Compound; Symmetry; Case; Method; Result
Hg4SSe3; Pmm2; -; Stillinger-Weber (force field); bulk modulus 55 GPa
Ni4Zr3Ge2Si2; #71; +2% biaxial strain in the (010) plane; HSE06; volume 15 Å³ per atom